Calculated properties

formula; space group; system; theory; remark; result
beta-trisilicon tetranitride; -; Pt incorporated on the Si sublattice (Pt_Si), q = -4, Pt displaced from the lattice site, without electron-phonon scattering, isotropic average; HSE06 (partly with r2SCAN force constants) + T-matrix and Boltzmann transport; "the same calculation in r2SCAN missed its lab check on dopants that give free carriers; the defect's scattering is probably a little low; this method makes the pure crystal's conductivity far too high"; "lattice thermal conductivity at 300 K (1e17 defects/cm³) 202 W/(m K); lattice thermal conductivity at 300 K (1e18 defects/cm³) 187 W/(m K); lattice thermal conductivity at 300 K (1e19 defects/cm³) 124 W/(m K); lattice thermal conductivity at 300 K (1e20 defects/cm³) 43.0 W/(m K)"
a-In–Ga–Zn–O with cation ratio In:Ga:Zn = 5:1:6; -; "O atom (neighbours Zn at 1.96 Å (which has 4 O), Zn at 1.99 Å (4 O), In at 2.05 Å (5 O); 3.53 Å from the defect) at an O vacancy (charge 0; the missing O was bonded to 2 In and 1 Ga; nearest metals Ga at 1.5 Å, In at 1.8 Å, Zn at 3.2 Å, In at 3.3 Å and Zn at 3.4 Å)"; HSE06 ΔSCF on r2SCAN geometries; "not checked against measurements; a learned potential made the glass; includes a lasting rearrangement of the glass"; core-level O 1s binding-energy shift (relative to its element's mean in the defect-free film) -0.41 eV
single Nb-for-Sc substitution 2.6 Å under the mixed Al–Sc termination of Al3Sc(111); -; -; rev-vdW-DF2; -; "height of Nb above the clean surface's top atoms -2.73 Å; displacement of Nb from the lattice site 0.14 Å; distance from Nb to the nearest Al 2.76 Å; Bader charge of Nb -0.29 e; largest displacement of a host atom 0.09 Å"
an O vacancy in amorphous In-Ga-Zn oxide (In:Ga:Zn = 1:2:1); -; mean over 6 sites with 2 Ga + 1 Zn around the O site, Fermi level at the conduction band minimum, against ½O2; DFT-HSE06; "a learned potential made the glass; not checked against measurements"; formation energy (charge +2) 4.12 eV
alpha-aluminum(III) oxide; R-3c, #167; H-O pair (H_i–O_i), charge -1, atom: Al with 7 O at 1.87 to 2.26 Å, 1.9 Å from the defect; HSE06 ΔSCF on r2SCAN geometries; such values missed their lab check, which had only other elements; core-level Al 2p binding-energy shift (relative to the perfect crystal) -0.28 eV
zincblende boron nitride; -; N self-interstitial (N_i), charge +1, spin 1, about D2d symmetry, nucleus: B with 4 N at 1.55 to 1.56 Å, 6.04 Å from the atom with the most spin, mean of 8 alike; DFT-HSE06; in a test radical the isotropic part was over 25% off the all-electron value; "principal ¹¹B hyperfine value (smallest in size) 0.73 MHz; principal ¹¹B hyperfine value (middle in size) 0.87 MHz; principal ¹¹B hyperfine value (largest in size) 1.02 MHz; core-polarization part of the isotropic ¹¹B hyperfine coupling -0.02 MHz"
near-interface H interstitial in Al2O3/Si(001); -; 7.9 Å into the Si from interface 2, the lower (001) face of Si against Al2O3, bonded to 2 Si at charge +1, bonded to 1 Si at charge -1; DFT-r2SCAN; "one site in one model; the same calculation in HSE06 missed its lab check"; effective correlation energy U (charge 0) 0.04 eV
pristine W(110); -; "reaction Hf(NMe2)4 → C8H23HfN4* + H* (by C-H scission; Hf(NMe2)4 = tetrakis(dimethylamido)hafnium) at a full inhibitor layer of 2,2,6,6-tetramethyl-3,5-heptanedione (enol) (bound by Hthd → C11H19O2* + ½ H2; 1.3 per nm²), in-plane cell area 1.48 nm², pressure of the gas 10 Pa"; transition-state theory on r2SCAN+rVV10; "not checked against measurements; with estimated vibrations"; "Arrhenius activation energy of the reaction from the adsorbed state (250 °C) 0.94 eV; log10 of the prefactor of the reaction from the adsorbed state in s⁻¹ (250 °C) 8.5; log10 of the rate constant of the reaction from the adsorbed state in s⁻¹ (250 °C) -0.5; log10 of the reaction probability per collision (250 °C) -11.8"